We ran r2SCAN ΔSCF on r2SCAN+rVV10 geometries on an F atom (in HF, which has no bond to the surface; bonded to H; donating an H bond to O) of reacted SF4 (split into F2OS (with O from the slab, with no bond to the surface), HF (with H from the slab, with no bond to the surface) and F (on Al)) on amorphous Al₂O₃ surface at a coverage of 7.2 OH per nm² (coverage 0.90 × 10¹⁴ cm⁻²) (remark: its lab check passed, but had no case like this; one small patch, and a learned potential made the glass; the surface is metastable, as it has a lower form; other products may be lower) and found that its E_B(F 1s) (adsorbate-free surface E_vac = 0, calibrated to one experimental line) is 690.70 eV.